{"compound": "Ni2RuGa3", "space_group": "P-3m1, no. 164", "method": "DFT-LDA", "remark": "doubtful: it includes the strain energy of another functional's geometry", "ΔE_mix vs. Pm-3m RuGa and Pm-3m NiGa [meV per atom]": 19.19}
{"compound": "NiRu2Ga3", "space_group": "P-3m1, no. 164", "method": "GGA-PBE", "remark": "doubtful: it includes the strain energy of another functional's geometry", "ΔE_mix vs. Pm-3m RuGa and Pm-3m NiGa [meV per atom]": -41.51}